The N self-interstitial adjacent to an Al-for-Ga substitution (N_i–Al_Ga) in wurtzite gallium mononitride (No. 186) (lowest formation energy configuration for each q) was studied in DD-r²SCAN (remark: not checked against measurements), where its lowest eigenvalue of the elastic dipole tensor in charge state +1, with the Fermi level at the VBM (positive for lattice expansion) equals 10.0 eV, its second-largest principal value of the elastic dipole tensor P_ij at q = +1 with the Fermi level at the valence band edge (positive sign for expansion) equals 12.0 eV and its P_max(q = +1, E_F = E_VBM), largest eigenvalue of the elastic dipole tensor (positive = expansion) equals 20.1 eV. Within DFT (r2SCAN), a C-on-Si antisite adjacent to a B-for-Si substitution (C_Si–B_Si) in 4H-carborundum (No. 186) (lowest formation energy configuration for each q) (remark: the pair may not be bound; not checked against measurements) is found to have a lowest eigenvalue of the elastic dipole tensor in charge state -1, with the Fermi level at the VBM (positive for lattice expansion) of -24.3 eV, a second-largest principal value of the elastic dipole tensor P_ij at q = -1 with the Fermi level at the valence band edge (positive sign for expansion) of -23.9 eV and a P_max(q = -1, E_F = E_VBM), largest eigenvalue of the elastic dipole tensor (positive = expansion) of -18.9 eV.